Calculations on a (001) thin film of PtSiY2 (about 7 Å thick (on the ordered crystal's own axes), with Lu for the outermost Y) with BLYP yield a work function of 2.15 eV.
With SevenNet-l3i5 (machine-learned potential), we obtain for a neutral Fe vacancy in HfRu2FeC [P4/mmm] (30-atom cell, from the pure elements) a formation energy of 1.04 eV.
Calculations on the (100) surface plane of Au4Cu4In [I4/m, no. 87] (12.1 Å film) with PET-OMat-S (machine-learned potential) yield a surface energy of 0.98 J/m².
Calculations on La2PoS2 [P-3m1, no. 164] with DFT-PBEsol yield a mean electronic relative permittivity of 8.256 and a long-wavelength refractive index (mean over directions) of 2.873.
Calculations on Zr4C3P [R-3m] with vdW-DF-cx yield a density of states within about 0.2 eV of the Fermi level of 0.173 states/eV per atom.
Calculations on the (110) surface plane of AuMoZr2 [P4/mmm, no. 123] (4.8 Å film) with r2SCAN+SOC (remark: doubtful: it includes the strain energy of another functional's geometry) yield a surface energy of 1.75 J/m².
Calculations on the (010) surface plane of LaO6ScY2 [Cm, no. 8] (7.4 Å film) with DFT-HSE06 yield an electron affinity of 1.16 eV.
Calculations on the (100) surface plane of Ga2HfY2 [P4/mbm, no. 127] (14.5 Å film) with v2-sregTM yield a density of states within about 0.2 eV of the Fermi level of 1.099 states/eV per atom.